DFT results

We ran DFT (PBE) on K2CrMoO2F4 (space group C2/m, #12) and found that its ΔEf is -2.21 eV atom⁻¹. We ran r2SCAN meta-GGA on Ni2FeS4 (space group Fd-3m) and found that its ΔEf is -0.52 eV atom⁻¹. We ran r2SCAN meta-GGA on BeSc2S4 (space group Pnma, #62) and found that its ΔEf is -1.89 eV atom⁻¹. When NpB2C (space group R-3m, #166) is calculated with DFT (PBE), the ΔEf is -0.29 eV atom⁻¹. When MnBeSi (space group Imm2) is calculated with r2SCAN meta-GGA, the ΔEf is -0.14 eV atom⁻¹. We ran r2SCAN meta-GGA on La2InGe2 (space group P4/mbm) and found that its ΔEf is -0.87 eV atom⁻¹. We ran r2SCAN+rVV10 on K3GdAs2S8 (space group C2/c, #15) and found that its ΔEf is -1.08 eV atom⁻¹. We ran r2SCAN meta-GGA on RbMgVO4 (space group R3, #146) and found that its ΔEf is -2.66 eV atom⁻¹. We ran r2SCAN+U on NaLi2FeF6 (space group Fm-3m, #225) and found that its ΔEf is -2.67 eV atom⁻¹. When LaRh2P2 (space group I4/mmm) is calculated with DFT (PBE), the ΔEf is -1.09 eV atom⁻¹. We ran DFT (PBE) on CrCo (space group P4/mmm, #123) and found that its ΔEf is 0.04 eV atom⁻¹. When MnZr2Cl6 (space group P-3m1, #164) is calculated with r2SCAN+U, the ΔEf is -1.81 eV atom⁻¹. When α-copper indium selenide is calculated with HSEsol, the ΔEf is -0.59 eV atom⁻¹. Measurements on it find a formation enthalpy of -200 kJ/mol, or -0.52 eV/atom. We ran r2SCAN meta-GGA on Y3Sn (space group Pm-3m, #221) and found that its ΔEf is -0.46 eV atom⁻¹. When Al3BP4 (space group P63mc, #186) is calculated with r2SCAN meta-GGA, the ΔEf is -0.53 eV atom⁻¹. We ran r2SCAN meta-GGA on In2Ti3TeO12 (space group P1, #1) and found that its ΔEf is -2.40 eV atom⁻¹.